[r2SCAN+rVV10] cubic HfC (100)/rhombohedral RbPrSe2 (10-14) (remark: this method failed a lab check: work of separation): work of separation W_sep = 0.715 J/m²
[r2SCAN+rVV10] tetragonal MgF2 (100)/rhombohedral LiNbO3 (11-20): work of separation W_sep = 1.77 J/m², shortest distance across the interface = 1.82 angstrom, interface dipole Δ = 0.623 eV
[r2SCAN+rVV10] L10 NbIr (101)/A15 Nb3Au (111): work of separation W_sep = 4.21 J/m², shortest distance across the interface = 2.47 angstrom, ΔΦ (NbIr relative to Nb3Au) = 0.397 eV
[r2SCAN+rVV10] monoclinic Pt3Si (11-1)/hexagonal SrAg5 (0001): work of separation W_sep = 2.90 J/m², shortest distance across the interface = 2.70 angstrom, ΔΦ (Pt3Si relative to SrAg5) = 1.58 eV
[r2SCAN+rVV10] hexagonal WSe2 (0001)/orthorhombic Ca3SiO (110): work of separation W_sep = 0.578 J/m², shortest distance across the interface = 2.61 angstrom, interface dipole Δ = 1.51 eV
[r2SCAN+rVV10] Pm-3m Na3OCl(100) on Fm-3m MgO(100): work of separation W_sep = 0.517 J/m², shortest distance across the interface = 2.13 angstrom, interface dipole Δ = -0.407 eV
[r2SCAN+rVV10] P-3m1 TiSe2(0001) on R-3c AlF3(0001) (remark: this method failed a lab check: work of separation): work of separation W_sep = 0.153 J/m²
[r2SCAN+rVV10] I4mm BaSrTi2O6(100) [perovskite (110)] on Fm-3m Mg2Si(110): work of separation W_sep = 1.55 J/m², shortest distance across the interface = 1.93 angstrom, interface dipole Δ = -0.278 eV
[r2SCAN+rVV10] orthorhombic AlInN2 (100) [wurtzite (11-20)]/cubic CdF2 (110): work of separation W_sep = 2.05 J/m², shortest distance across the interface = 1.74 angstrom, interface dipole Δ = 1.58 eV
[r2SCAN+rVV10] cubic InAs (110)/ferroelectric orthorhombic ZrO2 (110): work of separation W_sep = 0.708 J/m², shortest distance across the interface = 2.08 angstrom, interface dipole Δ = 1.13 eV
[r2SCAN+rVV10] orthorhombic IrSi (010)/monoclinic ZrSe3 (001) (remark: this method failed a lab check: work of separation): work of separation W_sep = 1.22 J/m²
[r2SCAN+rVV10] I41/amd Sn(100) on Pnma PtGe(001): work of separation W_sep = 1.48 J/m², shortest distance across the interface = 2.68 angstrom, ΔΦ (Sn relative to PtGe) = -0.717 eV
[r2SCAN+rVV10] monoclinic Ga2Se3 (010)/cubic Si (110): work of separation W_sep = 1.77 J/m², shortest distance across the interface = 2.38 angstrom, interface dipole Δ = -0.781 eV
[r2SCAN+rVV10] cubic NbRuSb (110)/ferroelectric orthorhombic ZrO2 (110): work of separation W_sep = 1.68 J/m², shortest distance across the interface = 1.94 angstrom, interface dipole Δ = 1.38 eV
[r2SCAN+rVV10] cubic LaSn3 (111)/cubic Mo3Ge (111): work of separation W_sep = 2.98 J/m², shortest distance across the interface = 2.75 angstrom, ΔΦ (LaSn3 relative to Mo3Ge) = -0.362 eV
[r2SCAN+rVV10] tetragonal PrOBr (001)/rhombohedral BaTiO3 (11-20): work of separation W_sep = 0.249 J/m², shortest distance across the interface = 2.87 angstrom, interface dipole Δ = -0.125 eV
[r2SCAN+rVV10] fluorite-type NiSi2 (111)/trigonal Er2O2Se (0001) (remark: this method failed a lab check: work of separation): work of separation W_sep = 1.72 J/m²
[r2SCAN+rVV10] orthorhombic FeSe2 (101)/trigonal SrZn2As2 (10-11): work of separation W_sep = 0.572 J/m², shortest distance across the interface = 2.57 angstrom, interface dipole Δ = 0.551 eV
[r2SCAN+rVV10] cubic MgPd (110)/hexagonal WC (11-20), lattice match 4: work of separation W_sep = 2.97 J/m², shortest distance across the interface = 2.06 angstrom, ΔΦ (MgPd relative to WC) = -0.623 eV
[r2SCAN+rVV10] F-43m CdS(110) on P42/mnm TiO2(110): work of separation W_sep = 0.306 J/m², shortest distance across the interface = 2.45 angstrom, interface dipole Δ = 0.555 eV
[r2SCAN+rVV10] tetragonal ZrO2 (100)/cubic YNiBi (110): work of separation W_sep = 1.87 J/m², shortest distance across the interface = 2.05 angstrom, interface dipole Δ = -1.36 eV
[r2SCAN+rVV10] hexagonal LaZn5 (10-10)/cubic TaN (100), lattice match 2: work of separation W_sep = 1.74 J/m², shortest distance across the interface = 2.55 angstrom, ΔΦ (LaZn5 relative to TaN) = -0.0547 eV
[r2SCAN+rVV10] cubic CaF2 (110)/pyrochlore La2Zr2O7 (110): work of separation W_sep = 1.10 J/m², shortest distance across the interface = 2.25 angstrom, interface dipole Δ = -0.258 eV
[r2SCAN+rVV10] trigonal TiTe2 (0001)/rhombohedral GeTe (11-20) (remark: this method failed a lab check: work of separation): work of separation W_sep = 0.318 J/m²